GFN1-xTB (tight binding) gives ZrTi3O8 (P2) (remark: doubtful) an average electron effective mass of 4.51 m_e.
LDA gives O6PbSnTi2 (P4/mmm, No. 123) (remark: doubtful) an average electron effective mass of 0.64 m_e.